formula	space group	functional	remark	bulk modulus B_0 [GPa]
FeGa2	Fm-3m	LDA	not the ground state; doubtful	140
cubic ordered NbW0.5Mo0.5	#216	r2SCAN	-	236
TiMoSi3C5	P3m1	PET-OMat-S (machine-learned potential)	-	186
ZnGaAl	F-43m	SevenNet-0 (machine-learned potential)	-	60
La2Au3Ag	Pmm2	PBEsol	-	79
tetragonal PdCu2Al3	#123	SevenNet-l3i5 (machine-learned potential)	-	122
tetragonal NaBeP	#129	LDA	-	59
trigonal ordered Ga0.5Al0.5As	#156	PET-OMAD-S (machine-learned potential)	-	68